Calculated properties

We ran DFT-r2SCAN on Cu<sub>3</sub>NiPt<sub>2</sub>(100) in No. 12 (thickness t = 3.9 Å) and found that its density of states within about 0.2 eV of the Fermi level is 0.896 states/eV per atom.

When YRh3P in I4mm is calculated with DFT-PBEsol, the bulk modulus is 188 GPa.

When GaIn<sub>3</sub>Sb<sub>4</sub>Se<sub>4</sub>Te<sub>8</sub> in No. 6 is calculated with rev-vdW-DF2, the volume is 30 Å³ per atom.

We ran DFT-PBEsol on AgBi<sub>6</sub>Pt(11-20) in No. 148 (thickness t = 3.5 Å) and found that its mean distance to the nearest neighbour is 2.803 Å, its distance between the film's outermost nuclei is 2.447 Å and its shortest distance between two atoms is 2.704 Å.